- the reaction MoO2I2* → MoOI2* + O* on Mo(110) precovered with 14.3 Al per nm², 1.12 nm² cell: harmonic transition-state theory on r²SCAN+rVV10//rev-vdW-DF2 (remark: the same calculation in rev-vdW-DF2 missed its lab check on clean surfaces' barriers; it may split as it lands; may be too fast, as any rise to the separated fragments isn't counted) log10(k1/s⁻¹), forward step, T = 200 °C 4.9, log10(k1/s⁻¹), forward step, T = 300 °C 6.3, log10(k1/s⁻¹), forward step, T = 400 °C 7.2